Formula, Symmetry, Method, Density [g/cm³], Energy above competing phases [meV/atom], Cohesive energy [eV/atom]
monoclinic PbTiO4, P2/c, r2SCAN+rVV10, 7.52, 3, 5.44